Simulation summary

## La4Cu8Ge2SbP5 (Fmm2)
MACE-MPA-0 (machine-learned potential) results
VRH shear modulus G: 40.05 GPa
VRH Young's modulus: 104.6 GPa
frequency of the highest optical mode at Γ in the computed cell: 298.3 cm^-1
energy of mixing ΔE_mix (reference states: La2Cu4GeSb3 and La2Cu4GeP3, both in space group P-4m2): -0.523 meV/atom
Poisson's ratio νH in the Hill approximation: 0.306
longitudinal sound velocity vl (polycrystalline): 4.553 km s⁻¹

## wolframite-type GaNbO4
SevenNet-l3i5 (machine-learned potential) results
VRH shear modulus G: 62.17 GPa
VRH Young's modulus: 167.7 GPa
Poisson's ratio νH in the Hill approximation: 0.349
longitudinal sound velocity vl (polycrystalline): 6.880 km s⁻¹
shear sound speed (polycrystalline): 3.316 km s⁻¹
Debye temperature ΘD from the average sound velocity: 497.6 K

## Ru2Te3 (R-3)
PET-OMat-S (machine-learned potential) results
VRH shear modulus G: 29.39 GPa
VRH Young's modulus: 75.59 GPa
C11: 96.34 GPa
C12: 40.20 GPa
C13: 38.81 GPa
C33: 101.3 GPa

## AgAlSnSe4 (Imma)
SevenNet-0 (machine-learned potential) results
VRH shear modulus G: 13.46 GPa
VRH Young's modulus: 37.39 GPa
Poisson's ratio νH in the Hill approximation: 0.389
longitudinal sound velocity vl (polycrystalline): 3.685 km s⁻¹
shear sound speed (polycrystalline): 1.571 km s⁻¹
Debye temperature ΘD from the average sound velocity: 181.4 K

## Pd5Se (P-1)
PET-OMat-S (machine-learned potential) results
VRH shear modulus G: 36.93 GPa
VRH Young's modulus: 102.1 GPa
Poisson's ratio νH in the Hill approximation: 0.383
longitudinal sound velocity vl (polycrystalline): 4.245 km s⁻¹
shear sound speed (polycrystalline): 1.850 km s⁻¹
Debye temperature ΘD from the average sound velocity: 248.6 K

## Mg4HgSeTe4 (Imm2)
MACE-MPA-0+D3(BJ) (machine-learned potential) results
VRH shear modulus G: 12.58 GPa
VRH Young's modulus: 34.22 GPa
frequency of the highest optical mode at Γ in the computed cell: 286.1 cm^-1
Poisson's ratio νH in the Hill approximation: 0.360
longitudinal sound velocity vl (polycrystalline): 3.545 km s⁻¹
shear sound speed (polycrystalline): 1.659 km s⁻¹

## Ba4Sn2SiGe9 (Cm)
PET-MAD-S 1.6 (machine-learned potential) results
VRH shear modulus G: 22.37 GPa
VRH Young's modulus: 54.72 GPa
frequency of the highest optical mode at Γ in the computed cell: 283.8 cm^-1
energy of mixing ΔE_mix (reference states: Ba4Sn3Ge9 and Ba4Si3Ge9, both in space group Cm): -0.189 meV/atom
Poisson's ratio νH in the Hill approximation: 0.223
longitudinal sound velocity vl (polycrystalline): 3.297 km s⁻¹

## Sr2GdNbO6 (P21/c)
DFT-r2SCAN results
VRH shear modulus G: 72.86 GPa
VRH Young's modulus: 187.0 GPa
maximum local spin moment: 6.903 μB
Poisson's ratio νH in the Hill approximation: 0.283

## Ba2NbO4 (I4/mmm)
MACE-MPA-0 (machine-learned potential) results
VRH shear modulus G: 43.59 GPa
VRH Young's modulus: 110.6 GPa
C11: 170.7 GPa
C12: 35.73 GPa
C13: 49.01 GPa
C33: 114.6 GPa

## LaYGa2Al2 (P-3m1)
PET-MAD-S 1.6 (machine-learned potential) results
VRH shear modulus G: 44.98 GPa
VRH Young's modulus: 111.0 GPa
C11: 140.3 GPa
C12: 35.10 GPa
C13: 48.79 GPa
C33: 88.87 GPa

## Co2NiPtB4 (Cm)
PET-OMat-S (machine-learned potential) results
VRH shear modulus G: 94.36 GPa
VRH Young's modulus: 254.1 GPa
frequency of the highest optical mode at Γ in the computed cell: 755.0 cm^-1
Poisson's ratio νH in the Hill approximation: 0.346
longitudinal sound velocity vl (polycrystalline): 6.361 km s⁻¹
shear sound speed (polycrystalline): 3.084 km s⁻¹

## BaPtSn3 (Fmm2)
SevenNet-l3i5 (machine-learned potential) results
VRH shear modulus G: 14.31 GPa
VRH Young's modulus: 40.03 GPa
C11: 82.90 GPa
C12: 51.99 GPa
C13: 58.60 GPa
C33: 92.68 GPa

## BeAg2SnTe4 (I-4)
PET-OMat-S (machine-learned potential) results
VRH shear modulus G: 16.60 GPa
VRH Young's modulus: 43.91 GPa
C11: 56.79 GPa
C12: 34.52 GPa
C13: 34.01 GPa
C33: 52.17 GPa

## In2TeMoO8 (Cmmm)
MACE-MPA-0 (machine-learned potential) results
VRH shear modulus G: 70.93 GPa
VRH Young's modulus: 185.0 GPa
Poisson's ratio νH in the Hill approximation: 0.304
longitudinal sound velocity vl (polycrystalline): 6.355 km s⁻¹
shear sound speed (polycrystalline): 3.370 km s⁻¹
Debye temperature ΘD from the average sound velocity: 478.4 K

## Li4ZrTiO6 (C2)
SevenNet-l3i5 (machine-learned potential) results
VRH shear modulus G: 59.20 GPa
VRH Young's modulus: 150.3 GPa
frequency of the highest optical mode at Γ in the computed cell: 693.4 cm^-1
energy of mixing ΔE_mix (reference states: Li2TiO3 and Li2ZrO3, both in space group C2/c): 4.546 meV/atom
Poisson's ratio νH in the Hill approximation: 0.270
longitudinal sound velocity vl (polycrystalline): 7.069 km s⁻¹

## Ti4ZnN3 (P6_3/mmc)
PET-OMat-S (machine-learned potential) results
VRH shear modulus G: 100.7 GPa
VRH Young's modulus: 253.0 GPa
C11: 337.6 GPa
C12: 102.8 GPa
C13: 100.6 GPa
C33: 278.0 GPa

## CuAsO2 (C2)
DFT-r2SCAN results
VRH shear modulus G: 29.75 GPa
VRH Young's modulus: 73.31 GPa
Poisson's ratio νH in the Hill approximation: 0.232
longitudinal sound velocity vl (polycrystalline): 4.208 km s⁻¹
shear sound speed (polycrystalline): 2.485 km s⁻¹
Debye temperature ΘD from the average sound velocity: 334.7 K

## CaY2Te3 (P-3m1)
SevenNet-0 (machine-learned potential) results
VRH shear modulus G: 12.89 GPa
VRH Young's modulus: 34.95 GPa
C11: 59.43 GPa
C12: 25.89 GPa
C13: 37.12 GPa
C33: 45.88 GPa

## La4AgAl (P4/mmm)
MACE-MPA-0 (machine-learned potential) results
VRH shear modulus G: 12.28 GPa
VRH Young's modulus: 32.99 GPa
C11: 46.86 GPa
C12: 31.15 GPa
C13: 30.66 GPa
C33: 38.73 GPa

## ScAgSe2 (P-3m1)
DFT-PBEsol results
VRH shear modulus G: 25.31 GPa
VRH Young's modulus: 68.33 GPa
C11: 114.7 GPa
C12: 54.28 GPa
C13: 56.05 GPa
C33: 121.5 GPa

## La2PdPtSi2 (Pc)
MACE-MPA-0 (machine-learned potential) results
VRH shear modulus G: 26.49 GPa
VRH Young's modulus: 71.66 GPa
frequency of the highest optical mode at Γ in the computed cell: 281.4 cm^-1
energy of mixing ΔE_mix (reference states: LaPdSi and LaPtSi, both in space group I41md): -1.136 meV/atom
Poisson's ratio νH in the Hill approximation: 0.353
longitudinal sound velocity vl (polycrystalline): 3.870 km s⁻¹

## BaSrSi4 (P2/m)
PET-MAD-S 1.6 (machine-learned potential) results
VRH shear modulus G: 32.67 GPa
VRH Young's modulus: 80.97 GPa
energy of mixing ΔE_mix (reference states: BaSi2 and SrSi2, both in space group P-3m1): 4.767 meV/atom
Poisson's ratio νH in the Hill approximation: 0.239
longitudinal sound velocity vl (polycrystalline): 5.004 km s⁻¹
shear sound speed (polycrystalline): 2.930 km s⁻¹

## YPd5Sn (P4/mmm)
PET-OMAD-S (machine-learned potential) results
VRH shear modulus G: 48.05 GPa
VRH Young's modulus: 128.8 GPa
C11: 179.5 GPa
C12: 110.3 GPa
C13: 114.3 GPa
C33: 175.6 GPa

## BaNbP2O8 (P-3m1)
SevenNet-0 (machine-learned potential) results
VRH shear modulus G: 17.22 GPa
VRH Young's modulus: 47.38 GPa
C11: 107.5 GPa
C12: 77.39 GPa
C13: 41.76 GPa
C33: 69.75 GPa

## SrSn2Se3 (P-3m1)
DFT-PBEsol results
VRH shear modulus G: 28.83 GPa
VRH Young's modulus: 72.99 GPa
C11: 87.13 GPa
C12: 26.34 GPa
C13: 40.84 GPa

## Sb2TeSeBr2 (Pm)
HSE06+D3 results
VRH shear modulus G: 10.37 GPa
VRH Young's modulus: 26.05 GPa
energy of mixing ΔE_mix (reference states: SbTeBr and SbSeBr, both in space group P3m1): 3.050 meV/atom
Poisson's ratio νH in the Hill approximation: 0.257

## Ni10Au2InCo3 (Pmmm)
PET-OMat-S (machine-learned potential) results
VRH shear modulus G: 69.41 GPa
VRH Young's modulus: 183.8 GPa
frequency of the highest optical mode at Γ in the computed cell: 279.9 cm^-1
energy of mixing ΔE_mix (reference states: Ni5AuIn2 and Ni5AuCo2, both in space group I4/mmm): 25.05 meV/atom
Poisson's ratio νH in the Hill approximation: 0.324
longitudinal sound velocity vl (polycrystalline): 4.997 km s⁻¹

## Nb8Co12GaSiGe2 (P3m1)
PET-OMat-S (machine-learned potential) results
VRH shear modulus G: 95.73 GPa
VRH Young's modulus: 246.4 GPa
frequency of the highest optical mode at Γ in the computed cell: 427.3 cm^-1
energy of mixing ΔE_mix (reference states: Nb4Co6SiGe and Nb4Co6GaGe, both in space group P-6m2): 0.023 meV/atom
Poisson's ratio νH in the Hill approximation: 0.287
longitudinal sound velocity vl (polycrystalline): 6.004 km s⁻¹

## Cd2STe (I-42d)
Stillinger-Weber (force field) results
VRH shear modulus G: 26.89 GPa
VRH Young's modulus: 68.29 GPa
C11: 79.56 GPa
C12: 36.87 GPa
C13: 34.01 GPa
C33: 76.50 GPa

## RaCa2Sb2 (P-3m1)
N12 results
VRH shear modulus G: 16.49 GPa
VRH Young's modulus: 41.71 GPa
C11: 50.32 GPa
C12: 22.61 GPa
C13: 19.70 GPa

## Sr4MgIn3 (R-3m)
PET-MAD-S 1.6 (machine-learned potential) results
VRH shear modulus G: 18.88 GPa
VRH Young's modulus: 46.19 GPa
C11: 59.60 GPa
C12: 15.48 GPa
C13: 8.09 GPa
C33: 68.12 GPa

## ZrIrNiAl (F-43m)
PET-OMat-S (machine-learned potential) results
VRH shear modulus G: 28.27 GPa
VRH Young's modulus: 80.55 GPa
C11: 197.5 GPa
C12: 168.5 GPa
C44: 44.09 GPa
Poisson's ratio νH in the Hill approximation: 0.425